Simulation summary

| crystal | case | method | remark | result |
|---|---|---|---|---|
| silanol-terminated SiO2 (α-cristobalite, (101) face) with 4.9 single ≡Si–OH sites per nm² | N atom (in C8H20MoN3; bonded to C and Mo; accepting an H bond from O; one of 2 alike) of the adsorbed product of the step O-Mo(NtBu)2(NMe2)* + NH3 → O-Mo(NtBu)2(NH2)* + HNMe2 (earlier: Mo(NtBu)2(NMe2)2 binds at O-H and loses NMe2 as HNMe2), areal coverage of 0.61 per square nanometer | HSE06 ΔSCF on r2SCAN+rVV10 geometries | its lab check passed, but had no case like this; the product may have lower forms | N 1s BE (vs. E_vac of the adsorbate-free surface, one-point calibration to experiment) 403.09 eV |
| AlN(10-10) (clean surface) | N atom (in C6H18HfN3; bonded to 2 C and Hf, and to Al of the surface; one of 2 alike) of the adsorbed product of the step Hf(NMe2)4 → Hf(NMe2)3* + NMe2*, areal coverage of 1.08 per square nanometer | PBEsol ΔSCF on r2SCAN+rVV10 geometries | its lab check passed, but had no case like this; the product may have lower forms | N 1s BE (vs. E_vac of the adsorbate-free surface, one-point calibration to experiment) 403.79 eV; XPS chemical shift of N 1s from the substrate component 2.43 eV |
| β-Si3N4(0001) with 6.0 NH2 and 6.0 NH per nm² | N atom (in F4H2MoN; bonded to 2 H and Mo) of the adsorbed product of the step N-MoF5* + NH3 → N-MoF4(NH2)* + HF (earlier: MoF6 binds at N-H and loses F as HF), coverage 0.67 per nm² | r2SCAN ΔSCF on r2SCAN+rVV10 geometries | its lab check passed, but had no case like this; the product may have lower forms; less sure, as electrons probably drifted into a level that the hole pulls down | N 1s BE (vs. E_vac of the adsorbate-free surface, one-point calibration to experiment) 401.91 eV; XPS chemical shift of N 1s from the substrate component 1.49 eV; N 1s XPS shift due to final-state effects, measured from the substrate's own peak 0.27 eV |
| bare NiAl(110) | N atom (bonded to 2 C and Al, and to Al of the surface; one of 2 alike) of intact adsorbed Al(NMe2)3, coverage 1.08 per nm² | PBEsol ΔSCF on r2SCAN+rVV10 geometries | its lab check passed, but had no case like this | N 1s binding energy (referenced to the Fermi level, calibrated to one measured line) 398.66 eV |
| pristine W(110) | N atom (bonded to C and N, and to W of the surface) of intact adsorbed 1,2,4-triazole, areal coverage of 0.88 per square nanometer | PBEsol ΔSCF on r2SCAN+rVV10 geometries | its lab check passed, but had no case like this | N 1s binding energy (referenced to the Fermi level, calibrated to one measured line) 398.92 eV |
| p(2×2)-O/Ir(111) (0.25 ML, fcc hollow) | N atom (bonded to 2 H and N; donating an H bond to O) of intact adsorbed N2H4, areal coverage of 0.98 per square nanometer | RPBE ΔSCF on r2SCAN+rVV10 geometries | - | N 1s binding energy (referenced to the Fermi level, calibrated to one measured line) 399.38 eV |
| bare Cu(111) | N atom (bonded to 2 H and C, and to Cu of the surface) of intact adsorbed BuNH2, coverage 1.14 per nm² | r2SCAN ΔSCF on r2SCAN+rVV10 geometries | its lab check passed, but had no case like this | N 1s binding energy (referenced to the Fermi level, calibrated to one measured line) 399.77 eV |
| bare hexagonal La2O3(0001) | N atom (in C2H6N; bonded to 2 C, and to 2 La of the surface) of the adsorbed product of the step Hf(NMe2)4 → Hf(NMe2)3* + NMe2*, coverage 0.83 per nm² | HSE06 ΔSCF on r2SCAN+rVV10 geometries | its lab check passed, but had no case like this; the product may have lower forms; a little less sure, as it converged slowly | N 1s BE (vs. E_vac of the adsorbate-free surface, one-point calibration to experiment) 401.94 eV |
| gaseous 1,3-diisopropyltriazene (Htriaz) | N atom (bonded to H, N and C), isolated molecule | HSE06 ΔSCF on r2SCAN+rVV10 geometries | - | N 1s core-electron binding energy (CEBE) relative to vacuum after calibration to a single measured line 405.42 eV; ΔE_B(N 1s) relative to N bound to 3 H in NH3(g) -0.10 eV |
| amorphous HfO2 capacitor with TiN(001) electrodes and 5.2 excess O atoms per nm² | N atom (bonded to 6 Ti at 2.08 to 2.32 Å; 2.1 Å into the electrode from the electrode's outer plane) in a stack | r2SCAN ΔSCF | atoms' shifts narrowly missed their lab check; one small model of the interface; the stack has a lower, rebuilt form | N 1s binding energy relative to the Fermi level, calibrated to one measured line 396.95 eV; relative N 1s binding energy (mean line inside the electrode set to zero) -0.34 eV |
| fluorinated monoclinic HfO2(-111), with 18.3 F per nm² | N atom (bonded to 2 C and Si, and to Hf of the surface) of intact adsorbed SiMe3(NMe2), coverage 0.76 per nm² | r2SCAN ΔSCF on r2SCAN+rVV10 geometries | its lab check passed, but had no case like this; the surface is metastable, as it has a lower form; a bond of the surface opens | N 1s BE (vs. E_vac of the adsorbate-free surface, one-point calibration to experiment) 406.63 eV |
| amorphous Si2N2O with 1.7 NH2, 3.4 OH and 3.4 NH per nm² | surface N atom (bonded to 2 H, and to C of the adsorbate; accepting an H bond from O; 0.3 Å below the adsorbate-free surface's top heavy atom) beside reacted MeCHO (turned into C2H6NO (with NH2 from the slab, on Si)), areal coverage of 0.85 per square nanometer | PBEsol ΔSCF on r2SCAN+rVV10 geometries | its lab check passed, but had no case like this; one small patch, and a learned potential made the glass; the surface is metastable, as it has a lower form; other products may be lower | N 1s BE (vs. E_vac of the adsorbate-free surface, one-point calibration to experiment) 404.13 eV; XPS chemical shift of N 1s from the substrate component 1.84 eV |
| pristine Ru(0001) | N atom (bonded to 2 H and C, and to Ru of the surface) of intact adsorbed MeNH2, areal coverage of 0.99 per square nanometer | RPBE ΔSCF on r2SCAN+rVV10 geometries | its lab check passed, but had no case like this | N 1s binding energy (referenced to the Fermi level, calibrated to one measured line) 399.83 eV |
| a-Al2O3 (7.2 OH/nm²) | N atom (bonded to 2 C and Si, and to Al of the surface) of intact adsorbed SiH2(NMe2)2, areal coverage of 0.90 per square nanometer | HSE06 ΔSCF on r2SCAN+rVV10 geometries | its lab check passed, but had no case like this; one small patch, and a learned potential made the glass; the surface is metastable, as it has a lower form | N 1s BE (vs. E_vac of the adsorbate-free surface, one-point calibration to experiment) 404.89 eV |
| pristine Rh(111) | N atom (bonded to O, and to 3 Rh of the surface) of intact adsorbed NO, areal coverage of 1.01 per square nanometer | PBEsol ΔSCF on r2SCAN+rVV10 geometries | - | N 1s binding energy (referenced to the Fermi level, calibrated to one measured line) 400.54 eV |
| amorphous Ta2O5 between TiN(001) electrodes with 5.2 more O per nm² | N atom (bonded to 5 Ti at 2.06 to 2.17 Å and 1 Ta at 2.81 Å; in the electrode's outer plane) in a stack | PBEsol ΔSCF on r2SCAN geometries | atoms' shifts narrowly missed their lab check; one small model of the interface | N 1s binding energy relative to the Fermi level, calibrated to one measured line 396.76 eV; relative N 1s binding energy (mean line inside the electrode set to zero) -0.72 eV; initial-state component of the nitrogen 1s chemical shift from the mean peak position inside the electrode -0.60 eV; N 1s final-state shift (screening part only) relative to the electrode-interior mean -0.12 eV |
| pristine C54 TiSi2(001) | N atom (bonded to C and N, and to Ti of the surface) of intact adsorbed benzotriazole, areal coverage of 0.64 per square nanometer | PBEsol ΔSCF on r2SCAN+rVV10 geometries | its lab check passed, but had no case like this; the thin slab distorts; the surface is metastable, as it has a lower form | N 1s binding energy (referenced to the Fermi level, calibrated to one measured line) 399.22 eV |
| pristine Co(0001) | N atom (in C2H6N; bonded to 2 C, and to 2 Co of the surface) of the adsorbed product of the step SiMe3* → SiMe2* + Me* (earlier: SiMe3(NMe2) dissociates at its bond to NMe2), areal coverage of 1.19 per square nanometer | RPBE ΔSCF on r2SCAN+rVV10 geometries | its lab check passed, but had no case like this; the product may have lower forms | N 1s binding energy (referenced to the Fermi level, calibrated to one measured line) 398.02 eV |
| pristine Mo(110) | N atom (bonded to 2 C, and to Mo of the surface) of intact adsorbed pyridine, areal coverage of 0.89 per square nanometer | r2SCAN ΔSCF on r2SCAN+rVV10 geometries | its lab check passed, but had no case like this | N 1s binding energy (referenced to the Fermi level, calibrated to one measured line) 398.03 eV |
| TiN(100) (clean surface) | surface N atom (bonded to 5 Ti, and to Hf of the adsorbate; 0.1 Å above the adsorbate-free surface's top heavy atom) beside intact adsorbed Hf(NMe2)4, areal coverage of 0.86 per square nanometer | r2SCAN ΔSCF on r2SCAN+rVV10 geometries | its lab check passed, but had no case like this | N 1s binding energy (referenced to the Fermi level, calibrated to one measured line) 397.21 eV; XPS chemical shift of N 1s from the substrate component 0.00 eV; initial-state part of BE(N 1s) − BE(substrate N 1s) 0.03 eV; N 1s XPS shift due to final-state effects, measured from the substrate's own peak -0.03 eV |
| gaseous (bis(trimethylsilyl)amido)diethylindium (InEt2(hmds)) | N atom (bonded to 2 Si and In), isolated gas-phase molecule | RPBE ΔSCF on r2SCAN+rVV10 geometries | its lab check passed, but lacked some of these elements | N 1s core-electron binding energy (CEBE) relative to vacuum after calibration to a single measured line 401.46 eV; ΔE_B(N 1s) relative to N bound to 3 H in NH3(g) -4.06 eV |
| hydroxylated (010) surface of β-Ga2O3 with OH densities of 5.8 nm⁻² (terminal) and 5.8 nm⁻² (bridging) | N atom (in C9H24HfN3; bonded to 2 C and Hf; one of 3 alike) of the adsorbed product of the step O-H* + Hf(NEtMe)4 → O-Hf(NEtMe)3* + HNEtMe, areal coverage of 0.73 per square nanometer | r2SCAN ΔSCF on r2SCAN+rVV10 geometries | its lab check passed, but had no case like this; the product may have lower forms | N 1s BE (vs. E_vac of the adsorbate-free surface, one-point calibration to experiment) 401.77 eV |
| gaseous (dimethylamino)silane (SiH3(NMe2)) | N atom (bonded to 2 C and Si), isolated gas-phase molecule | r2SCAN ΔSCF on r2SCAN+rVV10 geometries | - | N 1s core-electron binding energy (CEBE) relative to vacuum after calibration to a single measured line 404.34 eV; ΔE_B(N 1s) relative to N bound to 3 H in NH3(g) -1.18 eV; N 1s XPS shift due to initial-state effects, relative to N with 3 bonded H neighbors in NH3 vapor 0.30 eV; N 1s BE shift due to final-state effects, referenced to N with 3 bonded H neighbors in NH3 vapor -1.48 eV |
| N-incorporated SiO2 on Si(110) | N atom (bonded to 3 Si at 1.73 to 1.74 Å; 2.7 Å into the amorphous SiO2 from the interface) in a stack | r2SCAN ΔSCF on HSE06 geometries | atoms' shifts narrowly missed their lab check; one small model of the interface | Si-VBM-referenced N 1s binding energy E_b with single-line calibration to experiment 397.85 eV |